Task: estimate the DFT-LDA result for trigonal In2AlP3 (#164) (-1% biaxial strain parallel to (0001)).
Answer: DOS within ~0.2 eV of EF 0.499 states/eV per atom

Q: What does r2SCAN meta-GGA give for Cu3SbS4 (P-43m)?
A: The DOS within ~0.2 eV of EF is 0.229 states/eV per atom.

Q: What does r2SCAN meta-GGA give for Zr2NiAl (Pmm2)?
A: The DOS within ~0.2 eV of EF is 0.910 states/eV per atom and the ⟨vF⟩ is 2.127 10⁵ m/s.

Task: estimate the r2SCAN meta-GGA result for Hg2Ga2S3Se (Cm).
Answer: DOS within ~0.2 eV of EF 0.371 states/eV per atom

Task: estimate the DFT (PBEsol) result for ZrAlGa2 (P4/mmm).
Answer: DOS within ~0.2 eV of EF 0.448 states/eV per atom, ⟨vF⟩ 7.112 10⁵ m/s, Hill-averaged shear modulus GH 45.54 GPa, VRH Young's modulus 119.5 GPa, single-crystal elastic constant C11 143.3 GPa and single-crystal elastic constant C12 85.31 GPa

Q: What does r2SCAN meta-GGA give for orthorhombic ZrTa3Al2 (#42)?
A: The DOS within ~0.2 eV of EF is 0.466 states/eV per atom, the orientationally averaged unscreened plasma frequency is 3.038 eV and the bulk resistivity × MFP, directional mean is 20.59 10⁻¹⁶ Ω m².

Task: estimate the HSE06 hybrid DFT result for IrCuZn4Si2 (P-6m2).
Answer: DOS within ~0.2 eV of EF 0.238 states/eV per atom

Task: estimate the DFT (PBEsol) result for trigonal Pd2AuAgSn (#156) (same cell size and shape as Pd2AuInSn).
Answer: DOS within ~0.2 eV of EF 0.453 states/eV per atom, orientationally averaged unscreened plasma frequency 6.055 eV, intraband plasma frequency ωp (E ∥ ab) 6.466 eV, c-axis unscreened plasma energy 5.136 eV, bulk resistivity × MFP, directional mean 11.14 10⁻¹⁶ Ω m² and product of resistivity and electron mean free path in the ab plane 10.08 10⁻¹⁶ Ω m²

Task: estimate the r2SCAN-L result for ZrCoZnIn (F-43m).
Answer: DOS within ~0.2 eV of EF 0.391 states/eV per atom and ⟨vF⟩ 1.844 10⁵ m/s

Q: What does HSE06 hybrid DFT give for orthorhombic TaIr2B4 (#71)?
A: The DOS within ~0.2 eV of EF is 0.145 states/eV per atom.

Q: What does PBEsol+SOC give for cubic LiNi7 (#225) (same cell size and shape as PtNi7)?
A: The DOS within ~0.2 eV of EF is 1.236 states/eV per atom, the highest spin moment of any atom is 0.573 Bohr magnetons and the magnitude of the largest atomic orbital magnetic moment is 0.050 Bohr magnetons.

Task: estimate the DFT (PBEsol) result for trigonal WHfMoO6 (#149) (remark: doubtful).
Answer: DOS within ~0.2 eV of EF 0.549 states/eV per atom and highest spin moment of any atom 0.911 Bohr magnetons

Task: estimate the rMS-RPBEl result for cubic Ta2WTi (#225) (same cell size and shape as Ta2WCu).
Answer: DOS within ~0.2 eV of EF 1.335 states/eV per atom and ⟨vF⟩ 5.013 10⁵ m/s

Task: estimate the rev-vdW-DF2 result for TiCuAu (I4mm).
Answer: DOS within ~0.2 eV of EF 0.635 states/eV per atom, ⟨vF⟩ 1.953 10⁵ m/s, spin polarisation near the Fermi level 13.01 % and highest spin moment of any atom 0.243 Bohr magnetons

Task: estimate the SCAN result for tetragonal MgCdSe2 (#123).
Answer: DOS within ~0.2 eV of EF 0.095 states/eV per atom

Task: estimate the WC result for tetragonal CaRu2Al3 (#123).
Answer: DOS within ~0.2 eV of EF 0.569 states/eV per atom

Task: estimate the r2SCAN+rVV10 result for hexagonal LuTaP2 (#194).
Answer: DOS within ~0.2 eV of EF 0.051 states/eV per atom

Q: What does PBEsol+SOC give for trigonal Ag2Ga3 (#164)?
A: The DOS within ~0.2 eV of EF is 0.404 states/eV per atom.

Task: estimate the HSE06 hybrid DFT result for orthorhombic La6Cu3Ni (#38) (-0.5% uniaxial deformation along [010]).
Answer: DOS within ~0.2 eV of EF 0.799 states/eV per atom, energy difference ΔE with respect to the unstrained lattice 0.133 meV atom⁻¹ and applied uniaxial stress (σ > 0 for tension) -0.249 GPa

Task: estimate the r2SCAN meta-GGA result for tetragonal CuPt4 (#87).
Answer: DOS within ~0.2 eV of EF 1.172 states/eV per atom

Q: What does N12 give for monoclinic Zr2NiSi (#11)?
A: The DOS within ~0.2 eV of EF is 1.001 states/eV per atom.

Q: What does DFT (PBEsol) give for HfNb2N (P4/nmm) (+3% biaxial strain in the (001) plane) (remark: doubtful: the average over energy may be far from the value at the Fermi level itself, and can even change the other way)?
A: The DOS within ~0.2 eV of EF is 0.662 states/eV per atom.

Task: estimate the HSE06 hybrid DFT result for γ'-molybdenum monocarbide (#194) (at p = 12 GPa).
Answer: DOS within ~0.2 eV of EF 0.265 states/eV per atom

Task: estimate the AM05 result for AuAgCu (I4mm).
Answer: DOS within ~0.2 eV of EF 0.272 states/eV per atom, ⟨vF⟩ 11.34 10⁵ m/s, orientationally averaged unscreened plasma frequency 8.642 eV, intraband plasma frequency ωp (E ∥ ab) 8.809 eV, c-axis unscreened plasma energy 8.298 eV and bulk resistivity × MFP, directional mean 8.235 10⁻¹⁶ Ω m²

Q: What does HSEsol give for C54 titanium disilicide (#70)?
A: The DOS within ~0.2 eV of EF is 0.284 states/eV per atom.

Task: estimate the DFT (PBEsol) result for CoPtH6 (R-3).
Answer: DOS within ~0.2 eV of EF 0.175 states/eV per atom, spin polarisation near the Fermi level 3.03 %, Hill-averaged shear modulus GH 24.83 GPa, VRH Young's modulus 66.62 GPa, single-crystal elastic constant C11 105.4 GPa and single-crystal elastic constant C12 46.17 GPa

Q: What does HSE06 hybrid DFT give for rhombohedral BaCu2Sn (#166)?
A: The DOS within ~0.2 eV of EF is 0.249 states/eV per atom and the ⟨vF⟩ is 7.590 10⁵ m/s.

Task: estimate the optB88-vdW result for CdCo2P2 (I4/mmm) (+1.5% biaxial strain in the (100) plane).
Answer: DOS within ~0.2 eV of EF 0.707 states/eV per atom, energy difference ΔE with respect to the unstrained lattice 3.983 meV atom⁻¹ and mean biaxial stress (tension positive) 3.051 GPa

Task: estimate the DFT-LDA result for cubic Ir7In (#225).
Answer: DOS within ~0.2 eV of EF 0.742 states/eV per atom, Hill-averaged shear modulus GH 188.1 GPa, VRH Young's modulus 478.9 GPa, single-crystal elastic constant C11 532.8 GPa, single-crystal elastic constant C12 261.7 GPa and single-crystal elastic constant C44 234.2 GPa

Q: What does DFT-LDA give for tetragonal LaPtIn3 (#107) (-2% biaxial strain parallel to (001))?
A: The DOS within ~0.2 eV of EF is 0.474 states/eV per atom.

Q: What does r2SCAN meta-GGA give for hexagonal Zr3IrCuNiAl3 (#174)?
A: The DOS within ~0.2 eV of EF is 0.323 states/eV per atom.

Task: estimate the rev-vdW-DF2 result for cubic Pd2InGa (#225).
Answer: DOS within ~0.2 eV of EF 0.348 states/eV per atom and ⟨vF⟩ 8.932 10⁵ m/s